DFT-PBEsol run on Cu (Fm-3m, no. 225), adsorbed atomic S on the (111) surface, unreconstructed, with the B step (close-packed, with a triangular microfacet), on the vicinal (332) surface with terraces 11.7 Å wide, one S per 7.6 Å of step, with S at the step, in an fcc hollow, bonded to 2 Cu of the step's edge and 1 Cu of the terrace finished: Δz above the unrelaxed step-edge atoms = 1.52 Å, lateral distance from the unrelaxed step edge (positive towards the lower terrace) = -0.66 Å, closest S-Cu contact = 2.18 Å